Computed values

Al$_2$GaB$_2$P$_5$ (space group Cm, no. 8), [010] axis strained by +4.5%, remaining dimensions unchanged
functional: DFT-PBEsol
softest optical mode frequency at q = 0 (negative if unstable): 103.8 cm⁻¹

Zr$_4$C$_3$O (space group Pm$\bar{3}$m, no. 221)
functional: TM
volume per atom: 12.7 Å3/atom

RuIn$_2$ (space group Fddd, no. 70), at a pressure of 3 GPa
functional: r2SCAN+SOC
average DOS within approximately ±0.2 eV of the Fermi level: 0.114 states/eV per atom

Zr$_2$ZnN (space group Cmcm, no. 63)
functional: optB88-vdW
average DOS within approximately ±0.2 eV of the Fermi level: 0.507 states/eV per atom